compound	space group	functional	formation energy per atom [eV atom⁻¹]
TaNbO2S2	Cm	PBE+D3(BJ)	-1.72